First-principles data

crystal; symmetry; method; remark; result
Ti5TaAl4; P4/mmm; r2SCAN meta-GGA; -; "mean Bader basin volume (Ti) 12.8 Å³; mean Bader basin volume (Ta) 23.1 Å³; mean Bader basin volume (Al) 19.5 Å³"
orthorhombic LiTlPm2S4; Cmcm; r2SCAN+rVV10; 4f levels left out; "energy above hull 17 meV/atom; density 5.28 g/cm³; formation energy with spin-orbit coupling -1.852 eV/atom"
Ca10VO4(PO4)5F2; Pm; r2SCAN meta-GGA; -; "energy above hull 2 meV/atom; cohesive energy 5.92 eV/atom; density 3.22 g/cm³"
trigonal Cs2PtC2; P-3m1; r2SCAN meta-GGA; -; "electron mass (in the ab plane) 1.1 m_e; electron mass (along c) 0.16 m_e"